Relaxed structures from a DFT study of these cases:
- the reaction Zr(CF3COO)3* + F* + CF3COOH(g) → Zr(CF3COO)4* + HF(g) at a top Zr atom (originally bonded to 6 F; already out on the surface, 6.4 Å from its lattice site) on fluorinated monoclinic ZrO2(-111), with 18.0 F per nm²
- the reaction Zr(CF3COO)4* → Zr vacancy + Zr(CF3COO)4(g) at a top Zr atom (originally bonded to 6 F; already out on the surface, 6.4 Å from its lattice site) on fluorinated monoclinic ZrO2(-111), with 18.0 F per nm²
- the reaction Zr* + 4 F* → Zr vacancy + ZrF4(g) at a top Zr atom (originally bonded to 6 F; already out on the surface, 6.4 Å from its lattice site) on fluorinated monoclinic ZrO2(-111), with 18.0 F per nm²
- the reaction Zr* + 4 F* + 4 CF3COOH(g) → Zr vacancy + Zr(CF3COO)4(g) + 4 HF(g) at a top Zr atom (originally bonded to 6 F; already out on the surface, 6.4 Å from its lattice site) on fluorinated monoclinic ZrO2(-111), with 18.0 F per nm²
- a top Zr atom (originally bonded to 6 F; already out on the surface, 6.4 Å from its lattice site) carrying 3 CF3COO (the surface has 3 F fewer) on fluorinated monoclinic ZrO2(-111), with 18.0 F per nm²
- a top Zr atom (originally bonded to 6 F; already out on the surface, 6.4 Å from its lattice site) carrying 4 CF3COO (the surface has 4 F fewer) on fluorinated monoclinic ZrO2(-111), with 18.0 F per nm²

They can include metastable forms and reference structures, such as a clean host or a free molecule. Learned potentials proposed many of the starting structures, and made any amorphous part.

A slab (C8F56O56Zr36), relaxed in r2SCAN+rVV10 with the first 48 atoms held:
156
Lattice="11.9703 0 0 -4.9808 11.1149 0 0 0 30" pbc="T T F"
F 9.416 1.998 6.005
F 3.769 5.708 6.004
F -1.879 9.416 6
F 6.556 1.361 6.582
F 0.907 5.067 6.582
F 7.224 8.771 6.582
F 2.499 2.951 6.812
F 8.819 6.657 6.812
F 3.168 10.36 6.813
F -0.054 2.424 6.918
F 6.268 6.127 6.92
F 0.618 9.832 6.919
F 1.662 0.015 7.116
F 7.983 3.722 7.116
F 2.332 7.427 7.116
F 10.669 0.321 7.457
F 5.018 4.027 7.457
F -0.633 7.733 7.457
Zr 9.733 2.516 7.792
Zr 4.082 6.221 7.793
Zr -1.568 9.925 7.79
O 4.276 0.652 7.855
O -1.375 4.358 7.854
O 4.945 8.062 7.856
Zr 6.382 0.217 8.083
Zr 0.73 3.923 8.081
Zr 7.05 7.628 8.082
Zr 3.832 2.529 8.253
Zr -1.818 6.235 8.253
Zr 4.502 9.94 8.254
F 8.421 0.907 8.529
F 2.77 4.612 8.528
F -2.88 8.319 8.529
Zr 0.496 0.382 8.725
Zr 6.815 4.087 8.724
Zr 1.165 7.793 8.724
F 1.828 2.098 8.913
F 8.149 5.802 8.914
F 2.499 9.507 8.915
O 5.924 2.207 8.965
O 0.273 5.912 8.964
O 6.593 9.617 8.966
O -0.662 2.122 9.224
O 5.658 5.827 9.225
O 0.008 9.533 9.225
O 8.57 3.279 9.473
O 2.92 6.984 9.473
O -2.73 10.69 9.473
O 3.849 2.957 10.197
O -1.806 6.658 10.217
O 4.53 10.38 10.195
O 6.663 0.242 10.534
O 1.014 3.938 10.544
O 7.336 7.647 10.575
O 0.231 0.302 10.824
O 6.546 4.005 10.827
O 0.888 7.697 10.835
Zr 5.565 2.016 11.131
Zr -0.113 5.741 11.162
Zr 6.2 9.45 11.185
O 4.243 0.446 11.283
Zr -0.281 2.355 11.286
O -1.4 4.166 11.309
O 4.908 7.861 11.274
Zr 0.394 9.773 11.333
Zr 6.05 6.076 11.397
O 9.754 1.767 11.536
Zr 8.603 3.571 11.483
Zr 2.97 7.254 11.511
Zr -2.682 10.953 11.533
O 4.08 5.421 11.633
O -1.574 9.143 11.597
Zr 8.475 0.171 11.768
Zr 2.791 3.835 11.78
Zr -2.875 7.567 11.802
O 2.455 9.295 12.013
O 1.762 1.864 12.108
O 8.102 5.594 12.101
O 7.371 2.006 12.343
O 1.663 5.693 12.391
O -3.969 9.413 12.385
O 4.444 2.801 12.66
O -1.133 6.624 12.744
O 5.144 10.321 12.703
F -0.096 2.881 13.333
O 6.117 6.544 13.434
O 0.469 10.133 13.389
F 8.928 3.799 13.61
O 3.263 7.448 13.647
O 2.681 0.037 13.773
O 8.04 0.002 13.835
O 2.471 3.742 13.917
O -3.216 7.471 13.92
O 6.461 3.89 14.077
Zr 2.203 9.27 14.123
O 0.14 0.224 14.224
Zr 1.447 1.723 14.227
F 9.852 1.765 14.283
Zr 7.703 5.475 14.262
F 0.785 7.628 14.306
Zr 2.138 5.747 14.536
Zr 7.657 2.077 14.612
Zr 4.604 3.378 14.61
F 6.227 8.908 14.597
Zr -3.596 9.504 14.625
Zr -1.261 7.073 14.735
O 5.735 1.488 14.831
F 0.126 5.351 14.781
Zr 5.149 10.962 14.799
O 4.164 5.346 14.946
O -1.523 9.051 15.054
Zr -0.552 10.954 15.084
Zr 4.92 7.216 15.181
F 3.261 1.856 15.384
F 9.455 5.605 15.438
F 3.951 9.264 15.365
F 1.175 9.866 15.79
F 0.618 2.68 15.902
F 6.679 6.153 15.863
F 8.037 3.486 15.952
F 2.66 7.167 15.956
F 8.522 0.828 16.054
O 1.736 0.04 16.244
F 8.041 8.54 16.251
F 2.083 4.704 16.457
F 5.948 10.795 16.541
O 4.954 3.358 16.778
O -0.712 6.813 16.862
F 4.373 0.167 16.99
F 5.046 7.582 17.03
C 1.558 0.212 17.477
O -0.396 4.713 17.592
C -0.758 5.914 17.719
C 4.465 2.95 17.838
Zr 1.245 3.39 17.774
O 1.159 1.274 18.006
F -2.222 9.329 18.021
O 3.237 2.901 18.126
F 6.527 1.939 18.398
C -3.111 10.191 18.497
F -4.234 9.553 18.811
C 5.447 2.487 18.941
F -2.668 6.608 18.9
C -1.376 6.337 19.08
O 1.795 5.002 19.241
F -0.758 7.416 19.548
F 5.816 3.566 19.648
F -2.607 10.742 19.604
F 4.872 1.616 19.761
O 0.71 3.21 19.876
F -1.27 5.358 19.987
C 1.271 4.311 20.151
C 1.355 4.784 21.613
F 1.238 6.107 21.679
F 2.552 4.432 22.101
F 0.406 4.221 22.351

A slab (C8F56O56Zr36), relaxed in r2SCAN+rVV10 with the first 48 atoms held:
156
Lattice="11.9703 0 0 -4.9808 11.1149 0 0 0 30" pbc="T T F"
F 9.416 1.998 6.005
F 3.769 5.708 6.004
F -1.879 9.416 6
F 6.556 1.361 6.582
F 0.907 5.067 6.582
F 7.224 8.771 6.582
F 2.499 2.951 6.812
F 8.819 6.657 6.812
F 3.168 10.36 6.813
F -0.054 2.424 6.918
F 6.268 6.127 6.92
F 0.618 9.832 6.919
F 1.662 0.015 7.116
F 7.983 3.722 7.116
F 2.332 7.427 7.116
F 10.669 0.321 7.457
F 5.018 4.027 7.457
F -0.633 7.733 7.457
Zr 9.733 2.516 7.792
Zr 4.082 6.221 7.793
Zr -1.568 9.925 7.79
O 4.276 0.652 7.855
O -1.375 4.358 7.854
O 4.945 8.062 7.856
Zr 6.382 0.217 8.083
Zr 0.73 3.923 8.081
Zr 7.05 7.628 8.082
Zr 3.832 2.529 8.253
Zr -1.818 6.235 8.253
Zr 4.502 9.94 8.254
F 8.421 0.907 8.529
F 2.77 4.612 8.528
F -2.88 8.319 8.529
Zr 0.496 0.382 8.725
Zr 6.815 4.087 8.724
Zr 1.165 7.793 8.724
F 1.828 2.098 8.913
F 8.149 5.802 8.914
F 2.499 9.507 8.915
O 5.924 2.207 8.965
O 0.273 5.912 8.964
O 6.593 9.617 8.966
O -0.662 2.122 9.224
O 5.658 5.827 9.225
O 0.008 9.533 9.225
O 8.57 3.279 9.473
O 2.92 6.984 9.473
O -2.73 10.69 9.473
O 3.848 2.951 10.219
O -1.802 6.658 10.199
O 4.52 10.378 10.203
O 6.671 0.243 10.541
O 7.307 7.655 10.518
O 1.021 3.941 10.55
O 0.22 0.302 10.826
O 6.543 3.999 10.844
O 0.892 7.698 10.841
Zr -0.109 5.73 11.146
Zr 5.56 2.025 11.15
Zr 6.197 9.446 11.158
O 4.253 0.455 11.283
Zr -0.282 2.358 11.279
O -1.394 4.157 11.318
Zr 6.028 6.075 11.339
O 4.898 7.872 11.305
Zr 0.391 9.782 11.351
Zr 2.954 7.251 11.526
Zr -2.683 10.943 11.513
O 9.744 1.754 11.563
Zr 8.606 3.572 11.558
O 4.053 5.43 11.583
O -1.564 9.132 11.578
Zr 8.454 0.17 11.776
Zr 2.803 3.837 11.812
Zr -2.886 7.571 11.753
O 8.074 5.642 12.037
O 1.796 1.865 12.067
O 2.443 9.301 12.058
O -3.995 9.38 12.34
O 7.326 1.976 12.395
O 1.656 5.682 12.402
O 4.55 2.899 12.745
O -1.188 6.6 12.69
O 5.151 10.323 12.73
F -0.064 2.8 13.332
O 6.013 6.377 13.408
O 0.474 10.181 13.427
O 8.749 3.78 13.643
O -2.296 11.066 13.608
O 3.266 7.438 13.67
O 8.08 0.019 13.874
O 2.448 3.728 13.944
O -3.254 7.446 13.888
F 0.74 7.604 14.137
Zr 1.516 1.648 14.175
Zr 7.716 5.486 14.171
Zr 2.184 9.258 14.169
O 0.156 0.158 14.254
F 9.951 1.758 14.312
Zr 7.86 2.167 14.604
O 6.505 3.822 14.642
F 0.008 5.267 14.629
Zr 2.029 5.736 14.57
F 6.22 8.874 14.627
Zr -3.601 9.491 14.598
Zr 4.568 3.442 14.74
Zr -1.29 7.002 14.674
Zr 5.169 10.92 14.756
F 5.842 1.404 14.904
O -1.532 8.975 14.988
O 4.046 5.349 15.066
Zr -0.687 10.796 15.14
F 3.423 1.729 15.152
Zr 4.903 7.181 15.158
F 3.973 9.256 15.409
F 9.381 5.656 15.513
F 6.724 6.288 15.806
F 1.112 9.781 15.815
F 0.791 2.445 15.878
F 2.435 7.25 15.914
F -2.873 11.007 15.923
F 8.623 0.784 16.052
F 8.07 8.661 16.302
O 8.392 3.291 16.416
F 1.701 4.759 16.454
O -0.446 6.968 16.626
O 6.072 11.057 16.687
O 4.542 3.214 16.875
F 4.47 0.186 16.981
O -1.433 3.432 17.014
F 4.852 7.387 17.033
C 9.312 3.598 17.2
C 11.618 0.264 17.761
C 3.869 2.739 17.822
Zr 0.608 3.465 17.753
C -0.25 6.635 17.816
O 2.627 2.707 17.912
O 0.017 1.398 18.114
O -0.009 5.498 18.253
F 9.002 5.64 18.332
C 8.883 4.312 18.51
F -1.25 8.661 18.512
F 6.324 9.123 18.472
F 5.889 1.824 18.702
F 7.63 4.042 18.834
C -0.284 7.802 18.836
F 0.893 8.438 18.781
C 6.914 10.26 18.802
F -3.738 10.069 18.893
C 4.667 2.22 19.045
F 9.688 3.948 19.511
F 0.711 3.459 19.628
F 4.033 1.229 19.652
F 4.783 3.249 19.904
F 6.458 10.654 19.995
F -0.485 7.365 20.071

A slab (C8F56O56Zr36), relaxed in r2SCAN+rVV10 with the first 48 atoms held:
156
Lattice="11.9703 0 0 -4.9808 11.1149 0 0 0 30" pbc="T T F"
F 9.416 1.998 6.005
F 3.769 5.708 6.004
F -1.879 9.416 6
F 6.556 1.361 6.582
F 0.907 5.067 6.582
F 7.224 8.771 6.582
F 2.499 2.951 6.812
F 8.819 6.657 6.812
F 3.168 10.36 6.813
F -0.054 2.424 6.918
F 6.268 6.127 6.92
F 0.618 9.832 6.919
F 1.662 0.015 7.116
F 7.983 3.722 7.116
F 2.332 7.427 7.116
F 10.669 0.321 7.457
F 5.018 4.027 7.457
F -0.633 7.733 7.457
Zr 9.733 2.516 7.792
Zr 4.082 6.221 7.793
Zr -1.568 9.925 7.79
O 4.276 0.652 7.855
O -1.375 4.358 7.854
O 4.945 8.062 7.856
Zr 6.382 0.217 8.083
Zr 0.73 3.923 8.081
Zr 7.05 7.628 8.082
Zr 3.832 2.529 8.253
Zr -1.818 6.235 8.253
Zr 4.502 9.94 8.254
F 8.421 0.907 8.529
F 2.77 4.612 8.528
F -2.88 8.319 8.529
Zr 0.496 0.382 8.725
Zr 6.815 4.087 8.724
Zr 1.165 7.793 8.724
F 1.828 2.098 8.913
F 8.149 5.802 8.914
F 2.499 9.507 8.915
O 5.924 2.207 8.965
O 0.273 5.912 8.964
O 6.593 9.617 8.966
O -0.662 2.122 9.224
O 5.658 5.827 9.225
O 0.008 9.533 9.225
O 8.57 3.279 9.473
O 2.92 6.984 9.473
O -2.73 10.69 9.473
O 3.838 2.947 10.214
O -1.801 6.649 10.205
O 4.523 10.394 10.197
O 6.66 0.231 10.521
O 7.316 7.649 10.512
O 1.015 3.942 10.556
O 0.221 0.298 10.827
O 6.544 4.003 10.841
O 0.903 7.706 10.849
Zr 5.544 2.026 11.137
Zr 6.22 9.431 11.132
Zr -0.106 5.736 11.158
O 4.251 0.456 11.308
Zr -0.275 2.357 11.283
O -1.388 4.154 11.346
Zr 6.031 6.074 11.343
O 4.905 7.88 11.299
Zr 0.389 9.78 11.35
Zr 2.963 7.253 11.529
Zr -2.685 10.936 11.523
O 9.745 1.751 11.616
Zr 8.608 3.576 11.556
O 4.05 5.44 11.559
O -1.569 9.134 11.56
Zr 8.446 0.163 11.76
Zr 2.809 3.846 11.815
Zr -2.875 7.563 11.769
O 8.079 5.636 12.04
O 1.782 1.869 12.072
O 2.462 9.33 12.065
O 7.31 1.951 12.334
O -3.994 9.367 12.342
O 1.668 5.684 12.396
O 4.556 2.943 12.733
O -1.172 6.628 12.701
O 5.163 10.329 12.69
F -0.161 2.647 13.374
O 5.995 6.355 13.401
O 0.465 10.113 13.431
O -2.297 11.051 13.621
O 8.716 3.758 13.652
O 3.254 7.456 13.665
O 2.418 3.703 13.934
O -3.257 7.416 13.902
O 8.116 0.04 13.967
Zr 1.516 1.643 14.186
Zr 7.684 5.484 14.18
F 0.768 7.559 14.247
Zr 2.18 9.244 14.17
O 0.194 0.093 14.313
Zr 7.76 2.156 14.527
F 0.001 5.215 14.507
Zr 2.019 5.709 14.586
F 6.205 8.822 14.581
Zr -3.565 9.433 14.624
F 5.719 1.373 14.691
F 9.86 1.713 14.687
Zr -1.292 6.916 14.724
Zr 5.235 10.848 14.67
Zr 4.548 3.413 14.764
O 6.502 3.819 14.763
O 4.048 5.33 15.022
O -1.511 8.902 15.007
F 3.388 1.71 15.171
Zr 4.862 7.173 15.212
Zr -0.692 10.766 15.168
F 3.971 9.276 15.406
F 9.307 5.629 15.54
F 6.682 6.287 15.809
F 1.126 9.766 15.826
F 0.881 2.329 15.945
F 2.59 7.197 15.95
F -2.767 10.889 15.973
F 7.982 8.671 16.324
F 7.872 1.752 16.387
F 1.66 4.738 16.385
F -1.063 3.825 16.641
O -0.376 6.811 16.629
O 5.729 11.111 16.691
F 4.576 0.282 16.948
O 4.405 3.273 16.866
F 4.947 7.541 17.062
Zr 0.455 3.487 17.734
C 11.116 0.38 17.828
C -0.014 6.661 17.826
C 3.771 2.802 17.852
O 2.541 2.74 17.979
O -0.231 1.41 18.095
F -0.841 8.843 18.245
O 0.32 5.608 18.383
F 1.284 8.488 18.519
F 5.879 2.094 18.716
C 0.065 7.959 18.671
F 6.651 9.489 18.942
F 4.562 10.078 18.886
C 5.813 10.526 18.996
C 4.624 2.344 19.062
O -1.218 3.593 19.278
F 4.098 1.27 19.637
O 0.859 3.388 19.919
F 4.619 3.352 19.952
F -0.143 7.711 19.956
F 10.934 0.023 20.168
C -0.37 3.483 20.193
C -0.801 3.481 21.669
F 9.852 3.342 21.785
F -0.439 4.643 22.229
F -0.201 2.487 22.324

A slab (C8F56O56Zr36), relaxed in r2SCAN+rVV10 with the first 48 atoms held:
156
Lattice="11.9703 0 0 -4.9808 11.1149 0 0 0 30" pbc="T T F"
F 9.416 1.998 6.005
F 3.769 5.708 6.004
F -1.879 9.416 6
F 6.556 1.361 6.582
F 0.907 5.067 6.582
F 7.224 8.771 6.582
F 2.499 2.951 6.812
F 8.819 6.657 6.812
F 3.168 10.36 6.813
F -0.054 2.424 6.918
F 6.268 6.127 6.92
F 0.618 9.832 6.919
F 1.662 0.015 7.116
F 7.983 3.722 7.116
F 2.332 7.427 7.116
F 10.669 0.321 7.457
F 5.018 4.027 7.457
F -0.633 7.733 7.457
Zr 9.733 2.516 7.792
Zr 4.082 6.221 7.793
Zr -1.568 9.925 7.79
O 4.276 0.652 7.855
O -1.375 4.358 7.854
O 4.945 8.062 7.856
Zr 6.382 0.217 8.083
Zr 0.73 3.923 8.081
Zr 7.05 7.628 8.082
Zr 3.832 2.529 8.253
Zr -1.818 6.235 8.253
Zr 4.502 9.94 8.254
F 8.421 0.907 8.529
F 2.77 4.612 8.528
F -2.88 8.319 8.529
Zr 0.496 0.382 8.725
Zr 6.815 4.087 8.724
Zr 1.165 7.793 8.724
F 1.828 2.098 8.913
F 8.149 5.802 8.914
F 2.499 9.507 8.915
O 5.924 2.207 8.965
O 0.273 5.912 8.964
O 6.593 9.617 8.966
O -0.662 2.122 9.224
O 5.658 5.827 9.225
O 0.008 9.533 9.225
O 8.57 3.279 9.473
O 2.92 6.984 9.473
O -2.73 10.69 9.473
O 3.837 2.947 10.217
O -1.8 6.652 10.203
O 4.522 10.394 10.197
O 6.66 0.23 10.522
O 7.315 7.649 10.512
O 1.018 3.943 10.56
O 0.223 0.3 10.828
O 6.544 4.003 10.841
O 0.903 7.707 10.848
Zr 5.543 2.027 11.139
Zr 6.217 9.432 11.134
Zr -0.104 5.735 11.157
O 4.252 0.456 11.308
Zr -0.275 2.358 11.283
O -1.39 4.155 11.336
Zr 6.031 6.074 11.343
O 4.906 7.88 11.3
Zr 0.391 9.779 11.35
Zr 2.962 7.254 11.53
Zr -2.684 10.938 11.523
O 9.746 1.751 11.616
Zr 8.608 3.575 11.554
O 4.048 5.441 11.559
O -1.567 9.133 11.562
Zr 8.447 0.161 11.763
Zr 2.809 3.849 11.822
Zr -2.873 7.561 11.765
O 8.079 5.637 12.04
O 1.786 1.873 12.08
O 2.464 9.327 12.07
O 7.309 1.95 12.335
O -3.992 9.363 12.338
O 1.664 5.688 12.406
O 4.561 2.949 12.741
O -1.17 6.62 12.698
O 5.158 10.327 12.692
F -0.155 2.674 13.363
O 5.991 6.346 13.405
O 0.471 10.113 13.431
O 8.71 3.758 13.648
O -2.292 11.047 13.611
O 3.258 7.449 13.665
O 2.428 3.722 13.946
O -3.257 7.414 13.904
O 8.117 0.042 13.971
Zr 1.511 1.648 14.187
Zr 7.687 5.484 14.179
Zr 2.188 9.243 14.18
O 0.19 0.105 14.264
F 0.762 7.564 14.252
Zr 7.757 2.156 14.526
F 0.006 5.215 14.555
Zr 2.024 5.725 14.594
F 6.21 8.829 14.573
Zr -3.573 9.445 14.61
F 5.72 1.375 14.697
F 9.859 1.728 14.67
Zr -1.297 6.929 14.72
Zr 5.24 10.865 14.676
Zr 4.55 3.423 14.773
O 6.505 3.822 14.776
O -1.522 8.917 15.005
F 3.39 1.713 15.149
O 4.046 5.335 15.066
Zr -0.695 10.768 15.145
Zr 4.872 7.179 15.218
F 3.986 9.288 15.408
F 9.333 5.598 15.529
F 6.698 6.298 15.809
F 1.129 9.778 15.824
F 0.811 2.426 15.881
F 2.595 7.235 15.938
F -2.81 10.936 15.941
F 7.986 8.687 16.313
F 7.881 1.74 16.384
F 1.671 4.779 16.436
O -0.442 6.831 16.633
O 10.793 0.052 16.66
F 4.547 0.25 16.943
O 4.428 3.202 16.883
F -1.14 3.633 17.031
F 4.971 7.565 17.06
C 11.207 0.389 17.816
C 3.792 2.621 17.806
Zr 0.619 3.496 17.77
O 2.565 2.44 17.851
C -0.533 6.551 17.866
O -0.12 1.39 18.125
F -0.883 8.857 18.313
O -0.168 5.518 18.421
F -2.543 7.49 18.602
F 5.891 1.953 18.724
C -1.218 7.634 18.736
F 6.711 9.444 18.84
F 4.627 10.053 18.788
C 5.881 10.486 18.936
C 4.622 2.171 19.036
O 2.091 4.64 19.19
F 4.102 1.085 19.594
F 4.571 3.172 19.936
O 0.519 3.298 19.917
F -0.894 7.514 20.015
C 1.496 4.087 20.132
F 6.01 11.035 20.136
C 1.918 4.325 21.593
F 2.947 5.16 21.662
F 2.262 3.162 22.155
F 0.892 4.842 22.276
